Computed values

When Mg4ZnCdO6 [C2, No. 5] is calculated with ωB97X, the excess enthalpy over a mechanical mixture of C2/c Mg2ZnO3 and C2/c Mg2CdO3 is 10.59 meV atom⁻¹.